DFT results

ωB97X-D3(BJ) predicts that gaseous Ga(N(CH3)2)(C2H5)2 has a μ_tot of 0.09 D.